Simulation summary

Ni3RuSi2 [P-3m1] was studied in DFT (PBE), where its heat of formation equals -0.49 eV atom⁻¹.